PBEsol on rescaled r2SCAN geometries run on vanadium monocarbide (VC) (#225), O at a vacancy trap on the C sublattice, nearest neighbors of O: 6 V (remark: not checked against measurements; run without spin, though r2SCAN would give the crystal moments) finished: Eb of interstitial O to the vacancy (no ZPE, Eb > 0 for attraction) = 2.85 eV, trapping energy of interstitial oxygen at the vacancy (positive if trapping is favourable, including r2SCAN zero-point energy) = 2.85 eV